When interstitially dissolved fluorine just under the stepped (211) face of iridium (4 F adatoms per cell (5.5 nm⁻²), the most weakly bound one moved to its preferred subsurface site no deeper than 2.15 Å while the rest remain adsorbed) is calculated with RPBE on rescaled rev-vdW-DF2 geometries (remark: the same calculation in rev-vdW-DF2 missed its lab check on pure metals; a host atom moved far off its site; metastable, as a structure with a displaced host atom lies lower), the energy relative to the F adatom is 4.93 eV.

When Al/Co-terminated CoAl(110) with F in a subsurface interstitial position (10.3 F/nm² adlayer (7 per cell), weakest-bound atom placed in its most stable position 2.15 to 4.3 Å beneath the surface, all others adsorbed) is calculated with BEEF-vdW on rescaled rev-vdW-DF2 geometries (remark: the same calculation in rev-vdW-DF2 missed its lab check on pure metals; reference state: magnetic, but relaxed without spin; reference state: metastable, as a structure with another adatom moved lies lower), the energy relative to the F adatom is 4.03 eV.

We ran RPBE on rescaled rev-vdW-DF2 geometries on tetragonal MoSi₂(110) (Mo/Si-terminated) with F in a subsurface interstitial site (5.6 F/nm² adlayer (3 per cell), weakest-bound atom placed in its most stable position 2.15 to 4.3 Å beneath the surface, all others adsorbed) (remark: the same calculation in rev-vdW-DF2 missed its lab check on pure metals; run without spin, though it may be magnetic; metastable, as a structure with a displaced host atom lies over 1 eV lower) and found that its energy relative to the F adatom is 5.25 eV.

When interstitial F beneath the N-terminated (101̄1) surface of ε-TaN (9.5 F/nm² adlayer (8 per cell), weakest-bound atom placed in its most stable position 2.15 to 4.3 Å beneath the surface, all others adsorbed) is calculated with r2SCAN+rVV10 on rescaled rev-vdW-DF2 geometries (remark: the same calculation in rev-vdW-DF2 missed its lab check on pure metals), the energy relative to the F adatom is 2.64 eV.

When subsurface interstitial F under the Mo(111) surface (the most weakly bound atom of an adsorbed layer of 9.7 F atoms/nm² (5 per cell), with the others left on the surface, most stable site 2.15 to 4.3 Å deep) is calculated with BEEF-vdW on rescaled rev-vdW-DF2 geometries (remark: the same calculation in rev-vdW-DF2 missed its lab check on pure metals; metastable, as a structure with another adatom moved lies lower), the energy relative to the F adatom is 4.95 eV.